crystal, space group, method, volume [Å³ per atom]
Au₃W₂P₅, Pmn2₁, r²SCAN+rVV10, 15.9
Pd₇H₅, Immm, r²SCAN, 9.7